First-principles data

Within optB88-vdW, Ge substituting for Si in Ba2Ga3Si (Fmmm) (1 in 4) is found to have a density of states within about 0.4 eV of the Fermi level of 0.488 states/eV per atom.

Within optB88-vdW, MoP (P63/mmc) (under +1% of biaxial strain in the (0001) plane) is found to have a density of states within about 0.4 eV of the Fermi level of 0.417 states/eV per atom.

Within PBEsol, Pt7Ag4 (C2/m) is found to have a density of states within about 0.4 eV of the Fermi level of 0.769 states/eV per atom, a shear modulus (Hill average) of 65.42 GPa, a Young's modulus (Hill average) of 178.1 GPa, a Poisson's ratio (Hill average) of 0.361, a longitudinal speed of sound in a polycrystal of 4.139 km/s and a transverse speed of sound in a polycrystal of 1.932 km/s.

Within LDA, the point defect Ta_{Nb} (next to 3 C) in Nb4Al2CN (No. 164) (substituted fraction x = 1/16) is found to have a density of states within about 0.4 eV of the Fermi level of 0.362 states/eV per atom.

Within r²SCAN+SOC, Zn substituting for Au (site 3 of 4) in Au4Ga3Sb3 (P3m1) (1 in 12) is found to have a density of states within about 0.4 eV of the Fermi level of 0.348 states/eV per atom.

Co substituting for Ru in LaYRu4 (F-43m) (1 in 16) was studied in PBEsol, where its density of states within about 0.4 eV of the Fermi level equals 1.353 states/eV per atom and its spin polarisation near the Fermi level equals -4.55 %.

Within r2SCAN, Nb5Pt4Cu (No. 123) is found to have a density of states within about 0.4 eV of the Fermi level of 0.687 states/eV per atom.

The neutral point defect Sr_{i} in Sr3Ru4Sn4 (No. 121) (supercell of 33 atoms) was studied in r2SCAN, where its density of states within about 0.4 eV of the Fermi level equals 0.645 states/eV per atom.

Within r²SCAN+rVV10, Co substituting for Ni in MgLaNi2Si2 (C2/m) (1 in 8) is found to have a density of states within about 0.4 eV of the Fermi level of 0.577 states/eV per atom.

Within WC, the neutral point defect V_{Ru} in RuNi6Zn (No. 123) (supercell of 32 atoms) is found to have a density of states within about 0.4 eV of the Fermi level of 1.386 states/eV per atom, a spin polarisation near the Fermi level of -11.23 %, a net spin moment of the cell of 6.301 μB and a largest spin moment on one atom of 0.421 μB.

Within r2SCAN, the point defect Fe_{Mn} (site 1 of 2) in Mn2CoNi (No. 119) (substituted fraction x = 1/16) (remark: doubtful: it relaxed to a cell whose proportions differ from the given one's by over 8%) is found to have a density of states within about 0.4 eV of the Fermi level of 0.692 states/eV per atom, a spin polarisation near the Fermi level of -40.99 %, a net spin moment of the cell of 76.86 μB and a largest spin moment on one atom of 3.676 μB.

The neutral point defect V_{Nb} (site 4 of 4) in Hf2Nb4CN5 (No. 156) (supercell of 48 atoms) was studied in r²SCAN+SOC, where its density of states within about 0.4 eV of the Fermi level equals 0.283 states/eV per atom.

The neutral point defect V_{Sn} in HfZrSn (No. 62) (supercell of 24 atoms) was studied in PBEsol, where its density of states within about 0.4 eV of the Fermi level equals 0.944 states/eV per atom.

Within optPBE-vdW, a neutral C interstitial in Ti3Mo3Al2 (R32) (32-atom cell) is found to have a density of states within about 0.4 eV of the Fermi level of 1.019 states/eV per atom.

Sc substituting for Ti in TiTa2W5 (I4/mmm) (1 in 4) was studied in BEEF-vdW, where its density of states within about 0.4 eV of the Fermi level equals 0.917 states/eV per atom.

The neutral point defect V_{Ti} (site 1 of 2) in Zr2Ti2CrN5 (No. 160) (supercell of 40 atoms) was studied in PBEsol, where its density of states within about 0.4 eV of the Fermi level equals 0.363 states/eV per atom, its spin polarisation near the Fermi level equals 1.94 %, its net spin moment of the cell equals 8.637 μB and its largest spin moment on one atom equals 2.080 μB.

V6CuP (P3) was studied in vdW-DF2, where its density of states within about 0.4 eV of the Fermi level equals 1.163 states/eV per atom.

The neutral point defect V_{Ga} (site 3 of 4) in Ga2Al2N3As (No. 1) (supercell of 32 atoms) was studied in HSE06, where its density of states within about 0.4 eV of the Fermi level equals 0.108 states/eV per atom.

The point defect Zr_{Ga} in Cr2GaC MAX phase (No. 194) (x_Zr = 25%) was studied in r²SCAN+rVV10, where its density of states within about 0.4 eV of the Fermi level equals 0.811 states/eV per atom.

Within HSE06, the point defect As_{Si} in Zr2Si2TeSe (No. 99) (substituted fraction x = 1/8) is found to have a density of states within about 0.4 eV of the Fermi level of 0.207 states/eV per atom.

The neutral point defect Zn_{Hf} in HfPd5Zn (No. 123) (supercell of 28 atoms) was studied in r²SCAN+D3(BJ)-ATM, where its density of states within about 0.4 eV of the Fermi level equals 0.546 states/eV per atom.

Within PBEsol, a neutral S vacancy (site 1 of 10) in V3S5 (P1) (32-atom cell) is found to have a density of states within about 0.4 eV of the Fermi level of 0.488 states/eV per atom, a spin polarisation near the Fermi level of 8.55 %, a net spin moment of the cell of 1.039 μB and a largest spin moment on one atom of 1.037 μB.

Within r²SCAN+SOC, As substituting for Ge in La5Rh2Ge (Fmmm) (1 in 4) is found to have a density of states within about 0.4 eV of the Fermi level of 0.842 states/eV per atom.

A neutral P-on-Pd antisite (site 2 of 2) in CaPd2P2 (P2/m) (30-atom cell) was studied in PBEsol, where its density of states within about 0.4 eV of the Fermi level equals 0.356 states/eV per atom.